First-principles data

Formula; Space group; Case; Functional; Remark; Result
hexagonal CoCu; P-6m2, #187; (11-20) facet, 6.2 Å film; PBE; -; "density of electronic states g(E) within roughly 0.2 eV on either side of the Fermi level 1.079 states/eV per atom; DOS spin polarization near E_F -71.85 %; maximum local spin moment 1.860 μ_B"
C49 titanium disilicide; -; (001) facet, 8.8 Å film; PBE; -; density of electronic states g(E) within roughly 0.2 eV on either side of the Fermi level 0.338 states/eV per atom
GeSb2S4; -; neutral germanium vacancy defect in a sheet, 28-atom cell; PBE0@PBE; doubtful; ionization energy 6.5 eV
hexagonal close-packed yttrium; -; (10-11) facet, 8.2 Å film; PBEsol; -; surface energy per unit area 1.1 J m-2
Sn2GeSeTe2; P3m1; -; PBE; -; "unit cell dimension a 4.336 Å; c lattice constant 11.05 Å; density 5.947 g/cm^3; mean NN distance 2.943 Å; smallest interatomic separation 2.890 Å"
orthorhombic CoAuGe2; Pmn21, #31; -; MACE-MPA-0 (machine-learned potential); -; bulk modulus B 96 GPa
cubic Al4Sb3As; P-43m, #215; -; rSCAN; -; formation energy from the elements -0.3 eV per atom
orthorhombic barium zinc fluoride; Cmc21, #36; (010) facet, 14.6 Å film; B3LYP; -; calculated E_g (direct) 7.251 eV